KPbSnBr5 (space group C2/c) by r2SCAN+rVV10 → average volume per atom 36.8 Å³/atom
ZrTi2C2 (space group R-3m) by r2SCAN meta-GGA → imaginary part of the interband dielectric function at 3 eV 14, imaginary part of the interband dielectric function at 5 eV 8.6
CuCd2NpO6 (space group C2/m) by r2SCAN meta-GGA → abs(m_spin) on Cu (SOC) 0.62 μ_B, abs(m_spin) on Np (SOC) 0.96 μ_B
ZrTi2InN (space group P4/mmm) by r2SCAN meta-GGA → PDOS(EF) of zirconium 4d orbitals per eV per atom of Zr 0.49, PDOS(EF) of titanium 3d orbitals per eV per atom of Ti 0.73, PDOS(EF) of indium 5s orbitals per eV per atom of In 0.004, PDOS(EF) of indium 5p orbitals per eV per atom of In 0.082, PDOS(EF) of nitrogen 2p orbitals per eV per atom of N 0.056